Calculated properties

DFT-HSE06 run on PtTl2Cl6 (No. 225), Te-on-Cl substitution, 1 in 24 (remark: doubtful) finished: computed largest spacing between adjacent energy levels near the Fermi level = 1.065 eV, computed HOMO-LUMO gap = 1.065 eV, net μ_spin per cell = 1 μB, largest local magnetic moment (spin contribution) = 0.464 μB
DFT-r2SCAN run on ordered Hf0.5Zr0.5NbN2 (No. 156), neutral Nb-on-Zr antisite, 32-atom cell, from the pure elements finished: formation energy E_f = 1.13 eV
DFT-r2SCAN run on Cr3V (110) surface (No. 63), 9.3 Å film finished: work function Φ = 3.98 eV
DFT (LDA) run on ordered Sr2.5Ca0.5Zn2 (110) surface (No. 123), 10.9 Å film finished: work function Φ = 1.64 eV